Formula; Space group; Method; Remark; Result; experiment
Se; C2221; r2SCAN+D3(BJ); doubtful: it relaxed to a cell whose proportions differ from the given one's by over 8%; direction-averaged hole mass m_h (harmonic mean) 1.058 m_0; Se (trigonal, P3121): hole mass 1.4 m_e (density-of-states)
TaGe; P2_13, #198; RPA@r2SCAN; -; enthalpy of formation -0.35 eV atom⁻¹; -